r²SCAN+U run on rhombohedral CoMnO3 (R-3) finished: modulus of the manganese nuclear quadrupole coupling e²Qq/h = 7.30 MHz, highest pure quadrupole resonance frequency of manganese = 2.19 MHz, electric field gradient Vzz at O = -6.58 ×10²¹ V/m², η of the EFG at O = 0.12, modulus of the oxygen nuclear quadrupole coupling e²Qq/h = 4.07 MHz, highest pure quadrupole resonance frequency of oxygen = 1.22 MHz
r²SCAN+rVV10 run on monoclinic MoO(AsF6)F3 (P21/c) finished: modulus of the arsenic nuclear quadrupole coupling e²Qq/h = 117 MHz, highest pure quadrupole resonance frequency of arsenic = 58.4 MHz, electric field gradient Vzz at O = 4.02 ×10²¹ V/m², η of the EFG at O = 0.81, modulus of the oxygen nuclear quadrupole coupling e²Qq/h = 2.49 MHz, highest pure quadrupole resonance frequency of oxygen = 0.678 MHz
r²SCAN+rVV10 run on RbNaCd2Cl6 (C2/c) finished: modulus of the sodium nuclear quadrupole coupling e²Qq/h = 1.91 MHz, highest pure quadrupole resonance frequency of sodium = 0.959 MHz, electric field gradient Vzz at Cd = -6.59 ×10²¹ V/m², η of the EFG at Cd = 0.86
r2SCAN run on tetragonal NaLi2PS4 (I-42m) finished: modulus of the sulfur nuclear quadrupole coupling e²Qq/h = 32.9 MHz, highest pure quadrupole resonance frequency of sulfur = 16.4 MHz